DFT results

With rev-vdW-DF2, we obtain for atomic H adsorbed on Ru/Si-terminated CsCl-type RuSi(110) precovered with 10.3 H per nm² (simulation cell of 0.97 nm² in the surface plane) (remark: this method missed its lab check on clean surfaces; an adsorbed state may be short-lived) a formation energy with H2(g) as the reference state of -0.07 eV and a change in adsorbate binding energy from the clean surface (positive = weakened, negative = strengthened) of 0.15 eV.

With RPBE//rev-vdW-DF2, we obtain for CH2OH adsorbed on Mo(110) precovered with 12.5 CO per nm² (1.12 nm² cell) (remark: the same calculation in rev-vdW-DF2 missed its lab check on clean surfaces) a formation energy referenced to gas-phase CH4, H2O and H2 of 3.34 eV and a change in adsorbate binding energy from the clean surface (positive = weakened, negative = strengthened) of 2.01 eV.

Calculations on CHOH on Ru(0001) precovered with C8H12 (1,5-cyclooctadiene) at 1.3 per nm² (1.59 nm² cell, cod: 1,5-cyclooctadiene) with RPBE//rev-vdW-DF2 (remark: the same calculation in rev-vdW-DF2 missed its lab check on clean surfaces; an adsorbed state may be short-lived) yield a formation energy referenced to gas-phase CH4, H2O and H2 of 2.15 eV.

Calculations on a Si vacancy near the interface of pseudomorphic Ge on Si(001) (7.5 Å into the Si from interface 1, at a site bonded to 4 Si, Fermi level at the VBM of Ge, against Si) with r²SCAN (remark: one site in one model; not checked against measurements) yield a formation energy for a defect charge of 0 of 3.97 eV, a formation energy for a defect charge of -1 of 3.60 eV and a formation energy for a defect charge of -2 of 3.33 eV.

With r2SCAN+rVV10, we obtain for the H interstitial near the amorphous HfO2/monolayer MoS2 interface (0.5 Å into the amorphous HfO2 from interface 2, bonded to 1 O at charge +1, bonded to 1 Hf at charge -1, Fermi level at the VBM of monolayer MoS2, against H2 molecules) (remark: one site in one model; not checked against measurements) a formation energy for a defect charge of +1 of -2.27 eV and a formation energy for a defect charge of -1 of 2.99 eV.

With HISS, we obtain for an H atom in an interstitial position near the boundary between orthorhombic Hf0.5Zr0.5O2(100) and amorphous Al2O3 (6.5 Å into the orthorhombic Hf0.5Zr0.5O2 from interface 1, bonded to 1 O at charge +1, bonded to 1 Hf + 1 Zr at charge -1, Fermi level at the VBM of orthorhombic Hf0.5Zr0.5O2, against H2 molecules) (remark: one site in one model; the H stays a proton, with its electrons on the stack's own atoms; not checked against measurements) a formation energy for a defect charge of 0 of 2.68 eV.

With rev-vdW-DF2, we obtain for SiH2(ads) on Ir(100) (remark: this method missed its lab check) a formation energy relative to SiH4(g) and H2(g) of -1.90 eV.

With rev-vdW-DF2, we obtain for AlH(CH3) adsorbed on Al/Ni-terminated NiAl(110) precovered with 22.4 Ni per nm² (0.94 nm² cell) (remark: this method missed its lab check on clean surfaces; an adsorbed state may be short-lived) a formation energy with respect to solid Al and gas-phase CH4 of -1.27 eV and a change in adsorbate binding energy from the clean surface (positive = weakened, negative = strengthened) of -0.78 eV.

Calculations on atomic Al adsorbed on Al/Ir-terminated IrAl(110) precovered with 9.8 Al per nm² (1.02 nm² cell) with rev-vdW-DF2 (remark: this method missed its lab check on clean surfaces; the search may have missed a lower arrangement of the layer) yield a formation energy relative to Al(s) of -0.15 eV and a change in adsorbate binding energy from the clean surface (positive = weakened, negative = strengthened) of 0.73 eV.

With HISS, we obtain for a Si vacancy near the interface of SiO2 on the (1-100) face of 4H-SiC (5.5 Å into the 4H-SiC from interface 1, at a site bonded to 4 C, Fermi level at the VBM of 4H-SiC, against Si) (remark: one site in one model; not checked against measurements) a formation energy for a defect charge of -1 of 10.03 eV, a formation energy for a defect charge of -2 of 12.99 eV, a formation energy for a defect charge of -3 of 16.35 eV and a formation energy for a defect charge of -4 of 20.21 eV.

With RPBE//rev-vdW-DF2, we obtain for CCHCHCHCC adsorbed on Si-terminated tetragonal WSi2(112) precovered with 14.5 Si per nm² (1.24 nm² cell) (remark: the same calculation in rev-vdW-DF2 missed its lab check on clean surfaces; the surface itself rearranges; the layer rearranges into a higher form than its reference, and a lower one may exist; the search may have missed a lower arrangement of the layer) a formation energy relative to CH4(g) and H2(g) of 9.31 eV.

With HISS, we obtain for Ga at the Si site near the SiO2-on-GaN polar-face interfaces (2.0 Å into the amorphous SiO2 from interface 2, the N face, (000-1), of GaN against SiO2, at a site bonded to 1 N + 3 O, Fermi level at the VBM of GaN, against α-Ga and Si) (remark: one site in one model; a hybrid's energy for a metal is a doubtful reference; not checked against measurements) a formation energy for a defect charge of +1 of 3.66 eV, a formation energy for a defect charge of 0 of 4.12 eV and a formation energy for a defect charge of -1 of 5.74 eV.

With rev-vdW-DF2, we obtain for CH2CHC on the Al-terminated (110) surface of D0₂₃ ZrAl3 (remark: this method missed its lab check) a formation energy relative to CH4(g) and H2(g) of 3.18 eV.

With r2SCAN+rVV10//rev-vdW-DF2, we obtain for atomic hydrogen adsorbed on the Si-terminated (10-12) surface of NbSi2 with 7.8 preadsorbed CH3 per nm² (simulation cell of 1.53 nm² in the surface plane) (remark: the same calculation in rev-vdW-DF2 missed its lab check on clean surfaces; the surface itself rearranges; may include a further rebuilding of the surface) a formation energy with H2(g) as the reference state of -0.60 eV and a change in adsorbate binding energy from the clean surface (positive = weakened, negative = strengthened) of -0.06 eV.

With r2SCAN+rVV10//rev-vdW-DF2, we obtain for Al(iPr-amd) adsorbed on Al/Cu-terminated η2-CuAl(001) (axes b < c < a) (iPr-amd: N,N'-diisopropylacetamidinate) (remark: the same calculation in rev-vdW-DF2 missed its lab check) a formation energy ΔE_f with respect to solid aluminum and gaseous CH4, NH3 and H2 of 6.06 eV.

Calculations on Si/Ti-terminated Ti5Si3(0001) with adsorbed CH3CHC with r2SCAN+rVV10//rev-vdW-DF2 (remark: the same calculation in rev-vdW-DF2 missed its lab check; run without spin, with rev-vdW-DF2's change with spin added; the program warned about an electronic state) yield a formation energy relative to CH4(g) and H2(g) of 1.96 eV.

Calculations on interstitial hydrogen close to the interface of amorphous Al2O3 with the (001) face of In2O3 in the bixbyite structure (0.9 Å into the bixbyite In2O3 from interface 1, bonded to 1 O at charge +1, bonded to 1 Al + 1 In at charge -1, Fermi level at the VBM of bixbyite In2O3, against H2 molecules) with r²SCAN (remark: one site in one model; includes a wider rearrangement of the stack; its depth differs with its charge; not checked against measurements) yield a formation energy for a defect charge of +1 of -2.63 eV.

Calculations on C_Si near the 4H-SiC(0001)/Al2O3 interface (0.6 Å into the 4H-SiC from interface 2, the C face, (000-1), of 4H-SiC against Al2O3, at a site bonded to 4 C, Fermi level at the VBM of 4H-SiC, against graphite and Si) with r²SCAN (remark: one site in one model; includes a wider rearrangement of the stack; not checked against measurements) yield a formation energy for a defect charge of +2 of 1.65 eV, a formation energy for a defect charge of +1 of 2.79 eV, a formation energy for a defect charge of 0 of 4.21 eV and a formation energy for a defect charge of -1 of 4.84 eV.

Calculations on interstitial H near the interfaces of the Si(001)/SiO2/ZrO2 stack (2.4 Å into the amorphous ZrO2 from interface 2, the first interface of SiO2 with ZrO2, bonded to 1 O at charge +1, bonded to 2 Zr at charge -1, Fermi level at the VBM of Si, against H2 molecules) with r²SCAN (remark: one site in one model; not checked against measurements) yield a formation energy for a defect charge of -1 of 0.44 eV.

Calculations on Al(N(CH3)3) adsorbed on Al-terminated Ni2Al3(10-11) with rev-vdW-DF2 (remark: this method missed its lab check) yield a formation energy ΔE_f with respect to solid aluminum and gaseous CH4, NH3 and H2 of 1.52 eV.

Calculations on Ni(CH2CHCH2)Cp adsorbed on Ni-terminated δ-Ni2Si(100) (axes b < a < c) precovered with 22.9 Ni per nm² (1.05 nm² cell) with RPBE//rev-vdW-DF2 (remark: the same calculation in rev-vdW-DF2 missed its lab check on clean surfaces) yield an E_form referenced to the isolated gas-phase Ni(allyl)Cp molecule of -1.65 eV and a change in adsorbate binding energy from the clean surface (positive = weakened, negative = strengthened) of -0.36 eV.

With HISS, we obtain for interstitial oxygen near the interface between amorphous Al2O3 and the underlying amorphous InGa3Zn2O8 (1.9 Å into the amorphous InGa3Zn2O8 from interface 1, bonded to 2 Ga + 1 Zn at charge +1, bonded to 1 Ga + 1 In + 1 Zn at charge -2, Fermi level at the VBM of amorphous InGa3Zn2O8, against O2 molecules) (remark: one site in one model; its depth differs with its charge; not checked against measurements) a formation energy for a defect charge of -1 of 4.08 eV.

With optB88-vdW//rev-vdW-DF2, we obtain for CH3CH(CH2)OH adsorbed on Pt(111) (remark: the same calculation in rev-vdW-DF2 missed its lab check) a formation energy referenced to gas-phase CH4, H2O and H2 of 1.70 eV.

Calculations on one added water molecule (whole or as two hydroxyls) in amorphous Ga-Zn oxide (Ga:Zn = 1:2) (at a site beside a void where it rests at charge 0 as two hydroxyls, with O bonded to Ga at 1.98 Å, Zn at 2.06 Å, Zn at 2.11 Å, and O bonded to Zn at 2.03 Å, Zn at 2.08 Å, Zn at 2.09 Å, Fermi level at the conduction band minimum, against water vapour) with HSE06 (relaxed in HSE06) (remark: a learned potential made the glass; not checked against measurements, and a related check on crystals missed; without dispersion; one site in one model) yield an energy of formation for charge state 0 of -1.22 eV.

With HISS, we obtain for an O vacancy near an interface of the Hf0.5Zr0.5O2/SiO2/Si(001) stack (3.6 Å into the amorphous Hf0.5Zr0.5O2 from interface 2, the first interface of SiO2 with Hf0.5Zr0.5O2, at a site bonded to 1 Hf + 3 Zr, Fermi level at the VBM of Si, against O2 molecules) (remark: one site in one model; not checked against measurements) a formation energy for a defect charge of 0 of 5.46 eV.

With HSE06, we obtain for interstitial fluorine near the interface between amorphous Al2O3 and the underlying amorphous InGaZn4O7 (0.3 Å into the amorphous Al2O3 from interface 1, bonded to 2 Al at charge +3, bonded to 1 Al + 1 Zn at charge -1, Fermi level at the VBM of amorphous InGaZn4O7, against F2 molecules) (remark: one site in one model; includes a wider rearrangement of the stack; the defect moves or rebonds away from this site; not converged with the cell's size; its depth differs with its charge; not checked against measurements) a formation energy for a defect charge of +3 of -3.12 eV.

Calculations on SiHCl2 adsorbed on Si-terminated PtSi(011) (axes b < a < c) precovered with 15.8 Si per nm² (simulation cell of 1.58 nm² in the surface plane) with RPBE//rev-vdW-DF2 (remark: the same calculation in rev-vdW-DF2 missed its lab check on clean surfaces; the surface itself rearranges; the layer rearranges into a higher form than its reference, and a lower one may exist; the search may have missed a lower arrangement of the layer) yield a formation energy referenced to gas-phase HCl, SiH4 and H2 of -1.78 eV and a change in adsorbate binding energy from the clean surface (positive = weakened, negative = strengthened) of 0.13 eV.

Calculations on CH3C(CH2)N on CoSi2(111) with Si termination and an Co precoverage of 2.7 per nm² (simulation cell of 1.12 nm² in the surface plane) with optB88-vdW//rev-vdW-DF2 (remark: the same calculation in rev-vdW-DF2 missed its lab check on clean surfaces) yield a formation energy referenced to gas-phase CH4, NH3 and H2 of 2.25 eV and a change in adsorbate binding energy from the clean surface (positive = weakened, negative = strengthened) of 0.15 eV.

Calculations on an O vacancy near an interface of the HfO2/SiO2/Si(001) stack (1.8 Å into the amorphous HfO2 from interface 3, the second interface of SiO2 with HfO2, at a site bonded to 3 Hf, Fermi level at the VBM of Si, against O2 molecules) with r²SCAN (remark: one site in one model; not checked against measurements) yield a formation energy for a defect charge of +1 of 5.90 eV and a formation energy for a defect charge of 0 of 6.90 eV.

Calculations on a Si vacancy near the interface of HfO2/SiO2 on Si0.75Ge0.25(001) strained to Si (1.6 Å into the Si0.75Ge0.25 from interface 4, the lower (001) face of Si0.75Ge0.25 against SiO2, at a site bonded to 4 Si, Fermi level at the VBM of Si0.75Ge0.25, against Si) with HISS (remark: one site in one model; includes a wider rearrangement of the stack; not checked against measurements) yield a formation energy for a defect charge of -1 of 3.53 eV and a formation energy for a defect charge of -2 of 4.79 eV.

Calculations on Al(CH3)2 adsorbed on Al-terminated RuAl(100) precovered with 5.6 Cl per nm² (1.07 nm² cell) with r2SCAN+rVV10//rev-vdW-DF2 (remark: the same calculation in rev-vdW-DF2 missed its lab check on clean surfaces; the search may have missed a lower arrangement of the layer) yield a formation energy E_f with respect to solid aluminum and gaseous CH4 and H2 of -0.47 eV and a change in adsorbate binding energy from the clean surface (positive = weakened, negative = strengthened) of -1.35 eV.

Calculations on interstitial H at the interfaces of SiO2 on both polar surfaces of Al0.25Ga0.75N (3.4 Å into the Al0.25Ga0.75N from interface 1, the metal face, (0001), of Al0.25Ga0.75N against SiO2, bonded to 1 N at charge +1, bonded to 2 Al + 1 Ga at charge -1, Fermi level at the VBM of Al0.25Ga0.75N, against H2 molecules) with r²SCAN (remark: one site in one model; the H stays a proton, with its electrons on the stack's own atoms; not checked against measurements) yield a formation energy for a defect charge of 0 of 2.56 eV.